Calculated properties

With r2SCAN+rVV10, we obtain for hexafluoro-1,3-butadiene adsorbed on clean Al(111) (coverage 0.91 per nm², intact) (remark: at best metastable, as a reacted form is lower in r2SCAN+rVV10; some Bader basins are ill defined) a net Bader charge on the adsorbate of -1.60 e.
Calculations on the reaction W(CO)6 → W(CO)5* + CO (neutral ligand's displacement) on hydroxylated monoclinic-phase HfO₂ (1̄11), OH site density 2.3 per nm² terminal plus 2.3 per nm² bridging (1.31 nm² cell) with transition-state theory on r2SCAN+rVV10 (remark: not checked against measurements; a more strongly bound state lies off this path; the barrier may be largely the molecule's release from another site) yield a log10 of the rate constant of crossing the barrier in s⁻¹ (from the adsorbed state, 100 °C) of -5.3, a log10 of the rate constant of crossing the barrier in s⁻¹ (from the adsorbed state, 200 °C) of -1.5, a log10 of the rate constant of crossing the barrier in s⁻¹ (from the adsorbed state, 300 °C) of 1.0 and a log10 of the rate constant of crossing the barrier in s⁻¹ (from the adsorbed state, 400 °C) of 2.8.
Calculations on Na at the Cu(111)/TiN(111) coincidence interface with N-terminated TiN (one solute atom per 0.66 nm², matched at 4:3 surface cells, rotated by 30°, TiN strained by -2.4% and -2.4%) with RPBE (remark: the same calculation in r2SCAN missed its lab check; an idealized interface, with no sites tried inside the TiN; the two sides sheared, so it depends on the coverage) yield a Rice-Wang change in the work of separation per solute atom (negative if embrittling) (solute on the Cu fracture surface) of -0.84 eV.
Calculations on the product complex of the gas-phase silylation RhCl3 + Si2Cl6 → Rh(SiCl3)Cl2 + SiCl4 (singlet) with r2SCAN-D4//ωB97X-D3(BJ) (remark: not checked against measurements; a ground state's spin is unsure) yield an enthalpy at 298 K relative to the separated reactants of -239.7 kJ/mol.
Calculations on a hafnium substitutional on aluminum neighboring a silicon substitutional on aluminum in sapphire (Al₂O₃) (charge -2, atom: Hf with 6 O at 1.98 to 2.24 Å, part of the defect) with r2SCAN ΔSCF (remark: such values missed their lab check, which had only other elements; the frozen core may make Hf's shifts 10 to 20% too large) yield an initial-state part of the Hf 4f shift (relative to Hf on Al's site at charge +1) of -2.62 eV.
Calculations on the gas-phase reaction WCl5 + Si(CH3)(OSiH3)3 → W(CH3)Cl4 + SiCl(OSiH3)3 (second reactant: a molecular model of a methyl; surface modeled: a low-k organosilicate) with ωB97M-V//ωB97X-D3(BJ) (remark: not checked against measurements; strong spin-orbit coupling is left out) yield a Gibbs energy of reaction at 100 °C and 1 bar of -10.6 kJ/mol, a Gibbs energy of reaction at 200 °C and 1 bar of -12.5 kJ/mol, a Gibbs energy of reaction at 300 °C and 1 bar of -14.2 kJ/mol and a Gibbs energy of reaction at 400 °C and 1 bar of -16.0 kJ/mol.
With r2SCAN+rVV10, we obtain for a gain peak (mostly the O-H stretch of OH bonded to Hf; the highest in wavenumber of 3 such) in the infrared difference spectrum (after less before, reacting groups only, field normal to the surface, 20 cm-1 line width) of the step O-Hf(C5H5)(OH)2* + H2O → O-Hf(OH)3* + CpH (earlier: HfCp(NMe2)3 binds at O-H and loses NMe2 as HNMe2, then H2O replaces the grafted group's NMe2 with OH, releasing HNMe2 (twice)) on (101) surface of α-cristobalite SiO₂ with 4.9 Q³ silanols/nm² (1.6 nm² cell) (remark: such values missed their lab check in r2SCAN+rVV10; the product may have lower forms) a harmonic wavenumber of 3940 cm-1.
Calculations on the aqueous cleavage of the Si-B bond of SiH2(OH)-BH3⁻ (a cluster model of boron-doped silicon) by HF2⁻ with NH4⁺ (3 further explicit waters, etchant at 1 mol/L, its parts already together, direct path with no adduct) with DLPNO-CCSD(T)/CBS//B3LYP-D4 plus ωB97M-V/SMD solvation (remark: this method missed its lab check; the change with temperature is unreliable) yield a log10 of the Eyring rate per bond in s⁻¹ (80 °C, 1 mol/L of preassociated etchant) of -2.9.